Computed values

Within r2SCAN with a full core hole, an O atom (of a hydroxyl; neighbours Ga at 1.83 Å (which has 4 O), Ga at 2.07 Å (5 O); H at 0.983 Å; 0.98 Å from the defect) at interstitial H (charge +1; as a hydroxyl; nearest metals Ga at 2.3 Å, Ga at 2.6 Å, Ga at 2.6 Å, Ga at 2.7 Å and Ga at 2.9 Å) in a-InGaO (In:Ga = 1:5) (remark: such values missed their lab check; a learned potential made the glass) is found to have a defect-induced shift of the same atom's O K-edge onset of 1.91 eV and a shift of the intensity-weighted mean energy of the O K-edge absorption vs. the same atom with the defect absent of 0.75 eV.

Within r2SCAN with half a core hole, an O atom (neighbours Ga at 1.92 Å (which has 4 O), Zn at 1.96 Å (4 O), Zn at 2.07 Å (4 O), Zn at 2.08 Å (4 O); 2.9 Å from the defect) at an O vacancy (charge +2; the missing O was bonded to 2 In and 2 Zn; nearest metals In at 2.4 Å, Zn at 2.4 Å, In at 2.4 Å, Zn at 2.5 Å and Zn at 3.2 Å) in amorphous InGaZnO4 (cooled at 270 K/ps) (remark: such values missed their lab check; a learned potential made the glass) is found to have a defect-induced shift of the same atom's O K-edge onset of 0.38 eV and a shift of the intensity-weighted mean energy of the O K-edge absorption vs. the same atom with the defect absent of -0.14 eV.